Compound	System	Theory	Remark	Result
elementary reaction MoOCl4* → MoOCl3* + Cl* on Si-terminated MoSi2(112) (tetragonal phase) at a preadsorbed Si coverage of 16.9 nm⁻²	1.24 nm² cell	harmonic transition-state theory on optB88-vdW//rev-vdW-DF2	the same calculation in rev-vdW-DF2 missed its lab check on clean surfaces' barriers; the surface itself rearranges; the layer rearranges into a lower form than its reference; the layer has a lower arrangement that the search missed; the saddle has no imaginary mode on a rigid slab; counts from the reactant's rearranged layer; the saddle is mainly another motion than the bond's breaking; may be too fast, as any rise to the separated fragments isn't counted	200 °C forward rate constant, log10(k/s⁻¹) 10.3; 300 °C forward rate constant, log10(k/s⁻¹) 10.7; 400 °C forward rate constant, log10(k/s⁻¹) 11.0
OH-covered monoclinic HfO2(-111) (2.3 terminal OH nm⁻², 2.3 bridging OH nm⁻²)	band of the bend of OH bonded to Hf (3 modes per cell) at the reacting site before the step O-H* + HfI4 → O-HfI3* + HI, 1.3 nm² cell	DFT-PBEsol	not checked against measurements; rough, from few k-points	IR intensity per cell summed over both in-plane directions 240 km/mol
amorphous indium-gallium oxide (1:1 In:Ga)	Ga atom (neighbours O at 1.87, 1.90, 1.91, 1.93 and 2.29 Å; nearest metal Ga at 3.10 Å; 3.94 Å from the defect) at an O vacancy (charge +2; the missing O was bonded to 1 In and 2 Ga; nearest metals In at 2.1 Å, Ga at 2.2 Å, Ga at 2.3 Å, Ga at 2.7 Å and Ga at 3.2 Å)	DFT (r2SCAN)	not checked against measurements; a learned potential made the glass; includes a lasting rearrangement of the glass; without the cell's charged background, about 0.2 eV higher per unit of positive charge; with the core hole its sign may differ	ΔEB(Ga 1s, initial state) with respect to the pristine-film Ga average 0.00 eV; defect-induced initial-state shift in the Ga 1s binding energy of the same atom -0.39 eV
amorphous-phase InGaZnO4	Zn atom (bonded to 5 O; to 6 O without the defect; 2.43 Å from the defect) at an O vacancy (charge +2; the missing O was bonded to 2 In, 1 Ga and 1 Zn; nearest metals In at 2.3 Å, Zn at 2.4 Å, In at 2.5 Å, Ga at 2.8 Å and Zn at 3.3 Å)	LAK on r2SCAN geometries	such values missed their lab check; a learned potential made the glass	⁶⁷Zn C_Q 16.9 MHz
NHN/Ru(0001)	-	r2SCAN+rVV10//rev-vdW-DF2	the same calculation in rev-vdW-DF2 missed its lab check	formation energy referenced to gas-phase NH3 and H2 1.22 eV
the reaction Hf(N(CH3)2)2(NH)* → Hf(HN(CH3)2)(N(CH3)2)N* on Hf/N-terminated HfN(100)	-	rev-vdW-DF2	this method puts whole depositions too far uphill; the program warned about an electronic state	ΔE_rxn (species adsorbed separately) 1.19 eV
an isolated pair of neutral Ga and In atoms	lowest electronic state found, head-on collision, by centre-of-mass energy	scalar-relativistic r2SCAN	not checked against measurements	minimum internuclear distance at a collision energy of 1 eV 1.969 Å; minimum internuclear distance at a collision energy of 3 eV 1.842 Å; minimum internuclear distance at a collision energy of 10 eV 1.621 Å; minimum internuclear distance at a collision energy of 30 eV 1.379 Å; minimum internuclear distance at a collision energy of 100 eV 1.115 Å; minimum internuclear distance at a collision energy of 300 eV 0.882 Å
P42/nmc-phase ZrO2 whose cation sites are 6.25% Al and whose O sites are 1.56% vacant, the vacancies compensating the dopant	clamped to the polar phase's (001) plane at -1% biaxial strain, in its own lowest orientation, one quasi-random Zr30Al2O63 cell	r2SCAN+rVV10	-	cell volume per cation 33.03 Å³; average biaxial film stress σf (compressive negative) -3.1 GPa
NH2/NH-terminated amorphous Si3N4 (4.3 NH2/nm², 4.3 NH/nm²)	reaction N-H* + Mo(NMe2)4 → N-Mo(NMe2)3* + HNMe2 (Mo(NMe2)4 = tetrakis(dimethylamido)molybdenum) at a full inhibitor layer of acetic acid (bound by AcOH + NH2* → C2H3O2* + NH3; 4.3 per nm²), 1.16 nm² cell, gas at 10 Pa	transition-state theory on rev-vdW-DF2//r2SCAN+rVV10	not checked against measurements; its edge-sharing tetrahedra may be unusually reactive; its electronic state is in doubt; one patch of a glass that a learned potential made; the slab has a lower form; with estimated vibrations	base-10 logarithm of the per-site net rate in s⁻¹ at 150 °C, assuming no competing reactions -19.7; base-10 logarithm of the per-site net rate in s⁻¹ at 250 °C, assuming no competing reactions -16.5; base-10 logarithm of the per-site net rate in s⁻¹ at 350 °C, assuming no competing reactions -14.3
P42/nmc-phase Hf0.5Zr0.5O2 whose cation sites are 12.5% Sm and whose O sites are 3.12% vacant, the vacancies compensating the dopant	stress-free, one quasi-random Hf14Zr14Sm4O62 cell	r2SCAN+rVV10	the tetragonal cell is distorted, and is tetragonal only on average; nearer to cubic than to tetragonal	average effective coordination number of Sm 7.5; mean bond length at Sm sites 2.368 Å; average effective coordination number of Hf 6.6; mean bond length at Hf sites 2.132 Å; average effective coordination number of Zr 6.9; mean bond length at Zr sites 2.166 Å
free pair of neutral aluminum and germanium atoms	lowest electronic state found	scalar-relativistic r2SCAN	-	energy of the next electron configuration found above the lowest at 0.2 Å separation 0.65 eV; energy of the next electron configuration found above the lowest at 0.35 Å separation 0.92 eV; energy of the next electron configuration found above the lowest at 0.9 Å separation 0.87 eV; energy of the next electron configuration found above the lowest at 1 Å separation 0.53 eV; energy of the next electron configuration found above the lowest at 1.1 Å separation 0.23 eV; energy of the next electron configuration found above the lowest at 1.2 Å separation 0.09 eV
Si surface vacancy on MnP-structured NiSi(101) with Si termination	top atoms shifted to the lowest form found in the cut's own cell	r2SCAN + transition-state theory with r2SCAN vibrations	this method missed its lab check on pure metals' adatoms; this form of the face wouldn't be stable in equilibrium	log10 D of the defect itself, not weighted by its concentration, in cm²/s at 300 °C along [010] -5.6; base-10 logarithm of the surface mass-transport coefficient δD in cm³ s⁻¹ in the [010] direction at 100 °C, stoichiometric material -24.7; base-10 logarithm of the surface mass-transport coefficient δD in cm³ s⁻¹ in the [010] direction at 300 °C, stoichiometric material -20.4; base-10 logarithm of the surface mass-transport coefficient δD in cm³ s⁻¹ in the [010] direction at 400 °C, stoichiometric material -19.2
H-terminated Si(100)-(2×1), one H per surface dimer atom	reaction Si-H* + MoO2Cl2 → Si-MoO2Cl* + HCl at a full inhibitor layer of butylphosphonic acid (bound by BuPO3H2 + H* → PC4H10O3* + H2; 5.1 per nm²), 1.18 nm² cell	r2SCAN+rVV10	not checked against measurements; from a constrained structure, not a true saddle; other bonds change too	energy of the transition state with respect to the separated reactants 3.97 eV; barrier height measured from the adsorbed state 4.32 eV; change in transition-state energy due to the inhibitor (inhibited − uninhibited, most favorable site on each) 3.32 eV
a regular Al-O bond near the interface of Al2O3 on As-terminated In0.5Ga0.5As(001)	1.0 Å into the amorphous Al2O3 from interface 1, the upper As-terminated (001) face of In0.5Ga0.5As against Al2O3, total charge 0, reaction: Al-O + H2O → Al-OH + H-O	RPBE	one path at one site in one model; the bonds that change differ from those named; not checked against measurements	Ea,rev 2.46 eV
the transition state of the gas-phase ligand exchange SiHCl3 + Si2H6 → SiH2Cl2 + SiH3SiH2Cl	singlet path	ωB97X-D3(BJ)	-	modulus of the imaginary frequency ω‡ 226 cm⁻¹; silicon–silicon distance for the additional bond joining the two reactants 2.96 Å; Mayer BO of the additional intermolecular Si-Si bond between the reactants 0.19; sum of Hirshfeld charges on the atoms of the first reactant -0.10 e
Ni3Sn-type La3Al	r2SCAN structure	LAK	-	specific Sharvin conductance, (0001) plane 0.380 ×10¹⁵ S/m²; specific Sharvin conductance, (10-10) plane 0.539 ×10¹⁵ S/m²; specific Sharvin conductance, (11-20) plane 0.533 ×10¹⁵ S/m²; specific Sharvin conductance, (10-11) plane 0.478 ×10¹⁵ S/m²